Calculated properties

Calculations on Pb3(PF6)F5 (space group P1, triclinic) with HSE06 yield a calculated VBM–CBM gap of 6.4 eV.

With DD-r2SCANH with spin-orbit coupling, we obtain for Au3SBr (space group Pmma, orthorhombic) a calculated VBM–CBM gap of 2.1 eV.

With HSE06+D3, we obtain for BiB3S6 (space group R3) a calculated VBM–CBM gap of 3.0 eV.

With HSE06+D3, we obtain for Rb2YBiS4 (space group P2/m) a calculated VBM–CBM gap of 2.8 eV.